{"compound": "V₂TaNbO₈", "space_group": "P4̄m2", "system": "2/2 superlattice", "method": "r²SCAN", "net magnetization [μ_B/atom]": 0.33}
{"compound": "SnGeS₃Se", "space_group": "P3m1", "system": "1/1 superlattice", "method": "optB88-vdW", "theoretical energy gap [eV]": 0.00}
{"compound": "ordered In₀.₅Ga₀.₅Se", "system": "2D sheet, parallel-stacked bilayer, Se on top of In", "method": "PBE+D3(BJ)", "cell length a [Å]": 3.894, "mean nearest-neighbour (NN) spacing [Å]": 2.571, "separation of the outermost nuclei along the surface normal [Å]": 13.27, "spacing d between monolayer centers in the bilayer [Å]": 8.149}
{"compound": "ZrTaGe₂Si₂", "space_group": "C2", "system": "1/1 superlattice", "method": "GGA-PBE", "DOS within ~0.4 eV of EF [states/eV per atom]": 0.286}
{"compound": "In₄AlGaSb₆", "space_group": "P3m1", "system": "2/2 superlattice", "method": "GGA-PBE", "formation energy per atom [eV per atom]": -0.11}
{"compound": "Mg₂CdAsP", "space_group": "P4̄m2", "system": "2/2 superlattice", "method": "MACE-MPA-0 (machine-learned potential)", "shear modulus (VRH average) [GPa]": 25.03, "Hill Young's modulus EH [GPa]": 65.54, "C11 [GPa]": 98.25, "C12 [GPa]": 32.60, "C13 [GPa]": 36.98, "C33 [GPa]": 106.5}
{"compound": "HfVO₄", "space_group": "I4̄m2", "method": "r²SCAN", "remark": "doubtful", "DOS within ~0.4 eV of EF [states/eV per atom]": 0.428, "electron spin polarization in an energy window around EF [%]": 99.76}
{"compound": "WSeTe", "system": "sheet, two layers, turned 180°, Se over Te", "method": "rVV10", "remark": "doubtful", "EA [eV]": 3.42}
{"compound": "GaS", "system": "sheet, two layers, parallel, S over Ga", "method": "HSE06@PBE", "E_vac − E_VBM [eV]": 6.47}
{"compound": "ordered Sn₀.₁₂₅Ge₀.₁₂₅Si₀.₇₅", "space_group": "P3m1", "system": "3/3 superlattice", "method": "PET-MAD-S 1.6 (machine-learned potential)", "average volume per atom [Å³/atom]": 22.1}
{"compound": "NbMoN₂", "space_group": "P3̄m1", "method": "PW91", "DOS within ~0.4 eV of EF [states/eV per atom]": 0.403}
{"compound": "In₂Al₂PNSb₂", "space_group": "P3m1", "system": "2/2 superlattice", "method": "MACE-MPA-0 (machine-learned potential)", "average volume per atom [Å³/atom]": 25.4}
{"compound": "TiTaNbC₃", "space_group": "P3m1", "method": "GGA-PBEsol", "formation energy per atom [eV per atom]": -0.78}
{"compound": "BiSbSTe₂", "system": "2D sheet, 180°-twisted bilayer, Te-on-Te stacking", "method": "PBE+D3(BJ)", "remark": "doubtful", "EA [eV]": 4.27}
{"compound": "Cd₂Hg₂S₃Se", "space_group": "Amm2", "system": "1/1 superlattice", "method": "PET-OMat-S (machine-learned potential)", "average volume per atom [Å³/atom]": 27.5}
{"compound": "CoRhNi2Cu2", "space_group": "P3m1", "system": "2 + 2 superlattice", "method": "LDA", "net magnetization [μ_B/atom]": 0.48}
{"compound": "SnGeSeS", "space_group": "Pm", "system": "2/2 superlattice", "method": "revPBE", "reciprocal of the direction-averaged inverse hole effective mass [m₀]": 0.344}
{"compound": "Ni₂Cu₂AlIn", "space_group": "P3m1", "system": "2/2 superlattice", "method": "GGA-PBEsol", "average volume per atom [Å³/atom]": 13.4}
{"compound": "ordered MgTe₀.₅Se₀.₅", "space_group": "P4/mmm", "system": "1/1 superlattice", "method": "PBE+D2", "average volume per atom [Å³/atom]": 23.5}
{"compound": "Na₂TaNbO₆", "space_group": "Pmm2", "system": "1/1 superlattice", "method": "SevenNet-0+D3(BJ) (machine-learned potential)", "formation energy per atom [eV per atom]": -2.58}
{"compound": "Nb₆GaSb", "space_group": "Pm3̄", "system": "1/1 superlattice", "method": "GGA-PBE", "average volume per atom [Å³/atom]": 18.0}
{"compound": "rock-salt CsBr", "space_group": "Fm-3m", "method": "GGA-PBEsol", "static relative permittivity": 5.7, "experimental value": "CsBr (Pm-3m): static permittivity 6.51 (298 K, at 1 MHz)"}
{"compound": "Pt₃Sn₂TeS", "space_group": "R3m", "method": "GGA-PBE", "average volume per atom [Å³/atom]": 22.5}
{"compound": "In2SeS", "system": "sheet, two layers, parallel, Se over S", "method": "PET-OMat-S+D3(BJ) (machine-learned potential)", "interlayer binding energy of the bilayer [J m⁻²]": 0.183}
{"compound": "ScBiSe₂Te", "system": "2D sheet, parallel-stacked bilayer, Te on top of Sc", "method": "LDA", "remark": "doubtful", "EA [eV]": 6.19}
{"compound": "Cd4AsPCl2", "space_group": "Pm", "system": "1 + 1 superlattice", "method": "GGA-PBEsol", "average distance between As and its 4 nearest neighbours [Å]": 2.563, "average distance between P and its 4 nearest neighbours [Å]": 2.473}
{"compound": "TiRuRhCo", "space_group": "Pmmm", "method": "rSCAN", "remark": "doubtful: it includes the strain energy of another functional's geometry", "formation energy per atom [eV per atom]": -0.31}
{"compound": "ZrSnS₃Te", "space_group": "P2₁", "system": "4/4 superlattice", "method": "GGA-PBE", "formation energy per atom [eV per atom]": -0.68}
{"compound": "ZrScRu₆C₂", "space_group": "P4/mmm", "system": "1/1 superlattice", "method": "SevenNet-0 (machine-learned potential)", "formation energy per atom [eV per atom]": -0.34}
{"compound": "VSSe", "system": "2D sheet, 180°-twisted bilayer, Se-on-Se stacking", "method": "PBE+D3(BJ)", "remark": "doubtful", "workfunction [eV]": 5.49}
{"compound": "TaInSeS", "space_group": "Pmc2₁", "system": "2/2 superlattice", "method": "MACE-MPA-0 (machine-learned potential)", "average volume per atom [Å³/atom]": 23.1}
{"compound": "SnBiSbS₄", "system": "2D sheet, parallel-stacked bilayer, S on top of S", "method": "LDA", "remark": "doubtful", "E_vac − E_VBM [eV]": 5.94}